{"formula": "Ti8SiGeC4S2", "sg": "Imm2", "case": "at 4 GPa", "xc": "r²SCAN", "electronic DOS in a window of about ±0.4 eV centered on the Fermi energy [states/eV per atom]": 0.351}
{"formula": "Ni5Si", "sg": "P-62m", "case": "+2.25% uniaxial strain along [11-20]", "xc": "vdW-DF3-opt2", "electronic DOS in a window of about ±0.2 eV centered on the Fermi energy [states/eV per atom]": 1.234}
{"formula": "Al3Ga4N3As4", "sg": "Imm2, no. 44", "case": "+3% biaxial strain in the (010) plane, other dimensions held", "xc": "r²SCAN", "theoretical bandgap [eV]": 0.00}
{"formula": "Sc2YSb3", "sg": "I4/mmm, no. 139", "xc": "PET-OMAD-S (machine-learned potential)", "heat of formation [eV atom⁻¹]": -1.04}
{"formula": "Zr2MnNi2", "sg": "Immm", "xc": "GGA-PBEsol", "electronic DOS in a window of about ±0.2 eV centered on the Fermi energy [states/eV per atom]": 1.224, "electron spin polarization in an energy window around EF [%]": -6.33, "largest single-site spin moment (m_max) [Bohr magnetons]": 2.525}
{"formula": "SnInPd3Ni", "sg": "P3m1, no. 156", "xc": "r²SCAN", "electronic DOS in a window of about ±0.2 eV centered on the Fermi energy [states/eV per atom]": 0.461}
{"formula": "BrI", "sg": "Cmcm, no. 63", "case": "-3% biaxial strain in the (001) plane", "xc": "HSE06+D3", "cell length a [Å]": 7.245, "unit cell dimension b [Å]": 5.139, "unit cell dimension c [Å]": 8.662, "mass density [g/cm³]": 4.260, "⟨dNN⟩ [Å]": 2.713, "shortest Br–neighbor distance in the first coordination shell [Å]": 2.713, "experiment": "unstrained BrI (Cmc21): density 4.4 g/cm³"}
{"formula": "D019 Ir3Mo", "case": "+1.5% uniaxial strain along [1-100]", "xc": "WC", "electronic DOS in a window of about ±0.2 eV centered on the Fermi energy [states/eV per atom]": 0.610}